{"formula": "CdMgO6Sn2", "sg": "R3", "xc": "PBE", "density [g/cm³]": 6.205, "mean distance to the nearest neighbour [Å]": 2.094, "lattice constant a [Å]": 5.455, "lattice constant c [Å]": 14.65, "mean distance from the Mg site to its 6 nearest neighbours [Å]": 2.169}
{"formula": "Hf3NbO8", "sg": "Pm-3m", "case": "(001)-plane biaxial strain: -1.5%", "xc": "r²SCAN", "density [g/cm³]": 10.15, "mean distance to the nearest neighbour [Å]": 2.155, "shortest distance from Hf to its first shell of neighbours [Å]": 2.158, "longest distance from Hf to its first shell of neighbours [Å]": 2.161, "strain normal to the (001) plane [%]": 0.727}
{"formula": "zinc-blende ZnS", "sg": "F-43m", "xc": "PBE", "density [g/cm³]": 4.013, "mean distance to the nearest neighbour [Å]": 2.357, "lattice constant a [Å]": 5.443, "mean distance from the S site to its 4 nearest neighbours [Å]": 2.357, "experiment": "density 4.087 g/cm³ (cubic (-43m), single crystal), a = 5.409 Å (zincblende, pure end member of linear composition fit)"}
{"formula": "Ruddlesden-Popper Sr2TiO4", "sg": "I4/mmm", "xc": "PBEsol", "density [g/cm³]": 5.069, "mean distance to the nearest neighbour [Å]": 2.100, "lattice constant a [Å]": 3.876, "lattice constant c [Å]": 12.52, "mean distance from the Ti site to its 6 nearest neighbours [Å]": 1.953, "experiment": "density 4.7 g/cm³, a = 3.884, c = 12.6 Å (K2MgF4 type)"}